First-principles data

Crystal & Symmetry & System & Theory & Remark & Result \\
\hline
Cu$_2$CdSiSe$_2$S$_2$ & C2, no. 5 & vacancy-mediated Cu self-diffusion, ion charge: 1, path: the easiest & HSE06 on a learned potential's paths & - & activation barrier for hopping 0.85 eV \\
SrMgSbF & P4/nmm & Sb vacancy, in the growth that favours it most & r²SCAN with HSE06 band edges & - & defect formation energy of the +2 charge state for E$_F$ at the valence band edge -0.05 eV; defect formation energy of the +1 charge state for E$_F$ at the valence band edge 0.16 eV; defect formation energy of the 0 charge state for E$_F$ at the valence band edge 1.62 eV; defect formation energy of the -1 charge state for E$_F$ at the valence band edge 3.42 eV; defect formation energy of the -2 charge state for E$_F$ at the valence band edge 5.68 eV \\
MgSn$_2$O$_5$ & Cmcm, no. 63 & O vacancy (VO), 8f (0, 0.05, 0.12) & HSE06 & further charges may be stable & (+2/+1) double donor level above the valence band 2.56 eV; (+2/+1) double donor level below the conduction band 1.04 eV; (+1/0) donor level above the valence band 2.65 eV; (+1/0) donor level below the conduction band 0.95 eV \\
Ge(SeO3)2 & P21/c & self-trapped electron & r²SCAN & - & polaron self-trapping energy 0.71 eV; depth of the level below the bottom of the conduction band 2.71 eV; distortion energy E$_{dist}$ 2.00 eV; hopping barrier 0.71 eV \\